Computed values

When Cu-site Ni in rubidium copper sulfide RbCu₃S₂ in P3̄m1, trigonal is calculated with r2SCAN, against HSE06's band edges, the donor ionization energy ΔED from the conduction band edge is 2.12 eV, the acceptor transition level of the dopant relative to the valence-band maximum is 1.72 eV and the ionisation energy of the defect's deepest level with respect to the closer band edge is 0.87 eV.
We ran a hydrogen-like model (on r2SCAN's band mass) on an Au interstitial defect in Ca₃Al₂Ge₃O₁₂ in Ia3̄d, cubic (remark: a hydrogen-like estimate) and found that its donor ionization energy ΔED from the conduction band edge is 0.06 eV.
When a H interstitial defect in zinc beryllium telluride Zn₂Be₃Te₅ in Cmc2₁, orthorhombic is calculated with r2SCAN, against HSE06's band edges, the donor ionization energy ΔED from the conduction band edge is 2.09 eV, the EA − EV is 0.51 eV, the ionisation energy of the defect's deepest level with respect to the closer band edge is 0.51 eV and the formation energy of H_i⁺ at the VBM is 1.56 eV.
When a Na interstitial defect in BiScO₃ (bismuth scandium oxide) in R3c, rhombohedral is calculated with r2SCAN, against HSE06's band edges, the donor ionization energy ΔED from the conduction band edge is 0.90 eV, the EA − EV is 3.38 eV and the ionisation energy of the defect's deepest level with respect to the closer band edge is 0.90 eV.
We ran r2SCAN, against HSE06's band edges on Ti-site Al in rubidium titanium tantalum oxide RbTiTaO₅ in Pnma, orthorhombic and found that its donor ionization energy ΔED from the conduction band edge is 3.92 eV and its ionisation energy of the defect's deepest level with respect to the closer band edge is 2.51 eV.
We ran r2SCAN, against HSE06's band edges on interstitial Cl in Mg3WO6 in Ia-3 and found that its donor ionization energy ΔED from the conduction band edge is 3.25 eV and its EA − EV is 1.67 eV.
When interstitial H in KB5C in P31 is calculated with r2SCAN+rVV10, against HSE06's band edges, the donor ionization energy ΔED from the conduction band edge is 0.29 eV, the EA − EV is 1.95 eV and the ionisation energy of the defect's deepest level with respect to the closer band edge is 0.29 eV.
We ran r2SCAN+rVV10, against HSE06's band edges on a H interstitial defect in zinc beryllium telluride ZnBe₃Te₄ in P6₃mc, hexagonal and found that its donor ionization energy ΔED from the conduction band edge is 1.85 eV, its EA − EV is 0.63 eV, its ionisation energy of the defect's deepest level with respect to the closer band edge is 0.63 eV and its formation energy of H_i⁺ at the VBM is 1.58 eV.
We ran r2SCAN, against HSE06's band edges on Na on Sr's site in tetragonal SrTiO3 in I4/mcm and found that its donor ionization energy ΔED from the conduction band edge is 2.90 eV, its EA − EV is 0.49 eV and its ionisation energy of the defect's deepest level with respect to the closer band edge is 0.49 eV.
When an Ag interstitial defect in titanium tin oxide TiSn₄O₁₀ in P1̄, triclinic is calculated with r2SCAN, against HSE06's band edges, the donor ionization energy ΔED from the conduction band edge is 0.03 eV and the ionisation energy of the defect's deepest level with respect to the closer band edge is 1.81 eV.
We ran a hydrogen-like model (on r2SCAN+rVV10's band mass) on a H interstitial defect in palladium platinum sulfide PdPtS₂ in P4₂/m, tetragonal (remark: a hydrogen-like estimate) and found that its donor ionization energy ΔED from the conduction band edge is 0.03 eV and its ionisation energy of the defect's deepest level with respect to the closer band edge is 0.03 eV.
When Ag-site Pd in monoclinic silver antimony disulfide in C2/c, monoclinic is calculated with r2SCAN+rVV10, against HSE06's band edges, the donor ionization energy ΔED from the conduction band edge is 1.04 eV, the EA − EV is 1.22 eV, the ionisation energy of the defect's deepest level with respect to the closer band edge is 0.95 eV, the peak position of the acceptor luminescence band is 0.57 eV and the classical energy barrier to non-radiative capture at the defect is 0.18 eV.
When a H interstitial defect in GeSi₂C₃ in Cmc2₁, orthorhombic is calculated with r2SCAN+rVV10, against HSE06's band edges, the donor ionization energy ΔED from the conduction band edge is 1.52 eV, the EA − EV is 1.72 eV, the ionisation energy of the defect's deepest level with respect to the closer band edge is 1.52 eV and the formation energy of H_i⁺ at the VBM is 1.45 eV.
We ran r2SCAN+rVV10, against HSE06's band edges on a H interstitial defect in YBiAsI₃ in P3, trigonal and found that its donor ionization energy ΔED from the conduction band edge is 1.19 eV, its EA − EV is 0.17 eV, its ionisation energy of the defect's deepest level with respect to the closer band edge is 0.17 eV and its formation energy of H_i⁺ at the VBM is 1.01 eV.
We ran r2SCAN+rVV10, against HSE06's band edges on a Te vacancy in ordered Ba₀.₂Ca₀.₈Te in R3̄m, rhombohedral and found that its donor ionization energy ΔED from the conduction band edge is 0.17 eV and its ionisation energy of the defect's deepest level with respect to the closer band edge is 1.00 eV.
When a Cu interstitial defect in ordered Ga₀.₂₅Al₀.₇₅N in P6₃mc, hexagonal is calculated with r2SCAN, against HSE06's band edges, the donor ionization energy ΔED from the conduction band edge is 0.86 eV and the ionisation energy of the defect's deepest level with respect to the closer band edge is 0.86 eV.